Crystal, Space group, Method, Result
trigonal ordered LiBa0.5Ca0.5P, No. 164, HSE06, theoretical E_g 1.37 eV
tetragonal SrAgO2, No. 123, BEEF-vdW, average volume per atom 15.7 A^3/atom
monoclinic YAgSe2, No. 5, vdW-DF-cx, formation energy from the elements -1.24 eV/atom
Sc4P3Se, Pm-3m, PBEsol, average volume per atom 18.4 A^3/atom